DFT results

| compound | space group | case | theory | substitution energy E_sub [eV] |
|---|---|---|---|---|
| Sr2PtPd3 intermetallic | #166 | point defect Ga_Pt, 1 in 4 | SevenNet-l3i5 (machine-learned potential) | 0.02 |
| RhIn2 intermetallic | #123 | point defect Ru_Rh, 1 in 8 | r²SCAN+rVV10 | 0.69 |
| Ti2ZrMoSe8 (titanium zirconium molybdenum selenide) | - | point defect S_Se (next to 1 Mo and 2 Ti) in a sheet, 1 in 16 | PET-OMat-S (machine-learned potential) | -0.26 |
| InTi2N MAX phase | - | point defect Se_N, 1 in 8 | N12 | 3.44 |
| SnGe3O8 | P2/m | N substituting for O (site 3 of 4), 1 in 32 | HSE06 | 4.34 |
| Hf5Si3 (hafnium silicide) | #193 | point defect Gd_Hf (8-fold site), 1 in 20 | PET-OMat-S (machine-learned potential) | 1.27 |
| WAl12 | Im-3 | Cd substituting for Al, 1 in 24 | PET-OMat-S (machine-learned potential) | 0.82 |
| ZnSrOTe | #4 | point defect In_Zn, 1 in 8 | MACE-MPA-0+D3(BJ) (machine-learned potential) | 0.67 |